* pristine monoclinic HfO2(001), surface O atom (bonded to 4 Hf; 2.8 Å below the adsorbate-free surface's top heavy atom) beside reacted SiH(NMe2)3 (split into C4H13N2Si (on Hf and O) and C2H6N (on Hf)), 0.95 nm⁻² coverage: HSE06 ΔSCF on r2SCAN+rVV10 geometries (remark: its lab check passed, but had no case like this; the surface is metastable, as it has a lower form; other products may be lower) EB(O 1s) (adsorbate-free surface E_vac = 0, calibrated to one experimental line) 536.13 eV, ΔBE(O 1s) vs. the substrate peak 0.08 eV
* hydroxylated bixbyite In2O3(111), with 3.4 bridging OH per nm², surface O atom (bonded to H and In, and to Mg of the adsorbate; 0.7 Å above the adsorbate-free surface's top heavy atom) beside the adsorbed product of the step O-H* + MgCp2 → O-Mg(C5H5)* + CpH, coverage 0.56 per nm²: r2SCAN ΔSCF on r2SCAN+rVV10 geometries (remark: its lab check passed, but had no case like this; the product may have lower forms) EB(O 1s) (adsorbate-free surface E_vac = 0, calibrated to one experimental line) 535.82 eV, ΔBE(O 1s) vs. the substrate peak 1.95 eV, O 1s BE shift from the substrate line (initial-state part only) 0.35 eV, core-hole screening contribution to the O 1s BE shift relative to the substrate signal 1.60 eV
* bare non-crystalline Al2O3, surface O atom (bonded to 3 Al; 1.3 Å below the adsorbate-free surface's top heavy atom) beside intact adsorbed PH3, 0.90 nm⁻² coverage: PBEsol ΔSCF on r2SCAN+rVV10 geometries (remark: its lab check passed, but had no case like this; one small patch, and a learned potential made the glass) EB(O 1s) (adsorbate-free surface E_vac = 0, calibrated to one experimental line) 537.39 eV, ΔBE(O 1s) vs. the substrate peak 0.50 eV
* amorphous SiO2 with 4.1 OH per nm², O atom (in a molecule with no bond to the surface; bonded to C; accepting 2 H bonds from O) of intact adsorbed HCHO, coverage 0.69 per nm²: PBEsol ΔSCF on r2SCAN+rVV10 geometries (remark: its lab check passed, but had no case like this; one small patch, and a learned potential made the glass; the surface is metastable, as it has a lower form; at best metastable, as a reacted form is lower; less sure, as electrons probably drifted into a level that the hole pulls down) EB(O 1s) (adsorbate-free surface E_vac = 0, calibrated to one experimental line) 539.67 eV, ΔBE(O 1s) vs. the substrate peak 1.51 eV